Computed values

orthorhombic CoCu₄Ni₂ (Immm) by r2SCAN => average DOS within approximately ±0.4 eV of the Fermi level 0.739 states/eV per atom, degree of spin polarisation around EF -51.43 %, largest on-site spin moment 1.973 μB
tetragonal Mg₃Pd₂Pt (P4/mmm), Li at the Pd position (Li(Pd)), dopant: Li, 25% by PBEsol => average DOS within approximately ±0.4 eV of the Fermi level 0.359 states/eV per atom
triclinic C₃GeSn₂ (P1) by r2SCAN => average DOS within approximately ±0.4 eV of the Fermi level 0.221 states/eV per atom
Mo3ReS4Se4 (Pmm2), neutral Se vacancy (next to 3 Mo), 24-atom cell by TM => average DOS within approximately ±0.4 eV of the Fermi level 0.340 states/eV per atom
Ta4CoP (P4/mcc), C substituting for P, 1 in 4 by HSE06 => average DOS within approximately ±0.4 eV of the Fermi level 0.496 states/eV per atom
monoclinic Cu₇Pt₅ (C2/m), neutral missing Pt atom (V(Pt)) (site 2 of 3), 36-atom simulation cell by HSE06 => average DOS within approximately ±0.4 eV of the Fermi level 0.347 states/eV per atom
D019 Ir₃W (P6₃/mmc), Ru at the Ir position (Ru(Ir)), 1 out of 18 by r2SCAN => average DOS within approximately ±0.4 eV of the Fermi level 0.506 states/eV per atom
hexagonal C₂Hf₃Si (P6₃/mmc) by BEEF-vdW => average DOS within approximately ±0.4 eV of the Fermi level 0.270 states/eV per atom
trigonal C₃N₃Nb₄Ta₂ (P3̄m1), neutral missing Nb atom (V(Nb)) (site 1 of 2), 48-atom simulation cell by SG4 => average DOS within approximately ±0.4 eV of the Fermi level 0.309 states/eV per atom
trigonal Te₆Zr₅ (P3̄m1), Sc at the Zr position (Sc(Zr)) (site 4 of 4), 1 out of 15 by PBEsol => average DOS within approximately ±0.4 eV of the Fermi level 0.596 states/eV per atom
tetragonal CoSn₂ (I4/mcm) by HSE06 => average DOS within approximately ±0.4 eV of the Fermi level 0.319 states/eV per atom
cubic AlMgNi₂ (Fm3̄m), neutral interstitial C atom (Cᵢ), 32-atom simulation cell by PBEsol => average DOS within approximately ±0.4 eV of the Fermi level 0.475 states/eV per atom
triclinic NTi₃Zr₃ (P1) by r2SCAN => average DOS within approximately ±0.4 eV of the Fermi level 0.966 states/eV per atom, E_mix (ref. Zr₆N and Ti₆N, both P3̄1m) 41.86 meV/atom
trigonal La₂Mg₆Si₃ (P31m), neutral missing La atom (V(La)), 66-atom simulation cell by rSCAN => average DOS within approximately ±0.4 eV of the Fermi level 0.276 states/eV per atom
LaIrPdAs2 (P4/nmm), Sr substituting for La, 1 in 8 by BEEF-vdW => average DOS within approximately ±0.4 eV of the Fermi level 0.508 states/eV per atom
A15 IrV₃, Li at the Ir position (Li(Ir)), 1 out of 8 by PBEsol => average DOS within approximately ±0.4 eV of the Fermi level 0.869 states/eV per atom
ZrFe12 (Immm), neutral Fe vacancy (site 3 of 3), 26-atom cell by PBEsol (remark: doubtful: it relaxed to a cell whose proportions differ from the given one's by over 8%) => average DOS within approximately ±0.4 eV of the Fermi level 1.302 states/eV per atom, degree of spin polarisation around EF 9.81 %, total spin magnetic moment of the cell 40.21 μB, largest on-site spin moment 2.391 μB
Cd5S3Se2 (Immm) by MS-B86bl => average DOS within approximately ±0.4 eV of the Fermi level 0.177 states/eV per atom
orthorhombic Ga₂Mn₂NiPd₉ (Cmmm), middle dopant pair by PBEsol => average DOS within approximately ±0.4 eV of the Fermi level 0.909 states/eV per atom, degree of spin polarisation around EF -1.30 %, largest on-site spin moment 3.747 μB
L21 Co₂GaHf by PBEsol => average DOS within approximately ±0.4 eV of the Fermi level 0.567 states/eV per atom, degree of spin polarisation around EF 33.18 %, largest on-site spin moment 0.552 μB
monoclinic C₃Lu₄NY₄ (C2/m) by BLYP => average DOS within approximately ±0.4 eV of the Fermi level 0.745 states/eV per atom
orthorhombic CuSi₄Zr₂ (Cmcm), Hf at the Zr position (Hf(Zr)) (10-fold site), dopant: Hf, 12.5% by LDA => average DOS within approximately ±0.4 eV of the Fermi level 0.267 states/eV per atom
MgZr6Sn (P-6m2) by vdW-DF-C09 => average DOS within approximately ±0.4 eV of the Fermi level 0.928 states/eV per atom
hexagonal Ag₄BaMg₆ (P6̄m2) by r2SCAN => average DOS within approximately ±0.4 eV of the Fermi level 0.516 states/eV per atom